{"compound": "the aqueous cleavage of the Si-O bond of Si(OH)3-OC(O)CH3 (a cluster model of deposited SiO2) by water (helped by H3PO4)", "system": "3 further explicit waters, etchant at 1 mol/L, associative path", "method": "ωB97M-V/SMD//B3LYP-D4", "remark": "this method missed its lab check", "reactant-complex free energy at 25 °C, referenced to the free reactants [kJ/mol]": 10.7, "Gibbs free energy at 25 °C of adduct intermediate Int1 referenced to the infinitely separated reactants [kJ/mol]": 44.4, "Gibbs free energy of the second intermediate (adduct) relative to the separated reactants at 25 °C [kJ/mol]": 39.8, "Gibbs free energy change from the isolated reactants to transition state 3 (silicon–oxygen bond scission) at 25 °C [kJ/mol]": 51.7, "ΔG(separated reactants → product complex) at 25 °C [kJ/mol]": -3.6}
{"compound": "water attack on cluster-modeled SiGe (Si(OH)2F-GeH3) with Si-Ge bond rupture in aqueous solution", "system": "+3 explicit H2O, pure H2O, associative", "method": "ωB97M-V/C-PCM//B3LYP-D4", "remark": "this method missed its lab check", "reactant-complex free energy at 25 °C, referenced to the free reactants [kJ/mol]": 9.4, "Gibbs activation energy ΔG‡ of TS1 measured from the separate reactants (2 H transfers with formation of the Si-O bond, 25 °C) [kJ/mol]": 73.2, "Gibbs free energy at 25 °C of adduct intermediate Int1 referenced to the infinitely separated reactants [kJ/mol]": 53.6, "ΔG of TS2 vs. separated reactants (Si–Ge cleavage, 25 °C) [kJ/mol]": 78.7, "second-intermediate free energy referenced to the free reactants (bond broken, entering group bonded to the centre, 25 °C) [kJ/mol]": 48.8, "free energy of the H-transfer transition state TS3 relative to the isolated reactants at 25 °C [kJ/mol]": 54.4}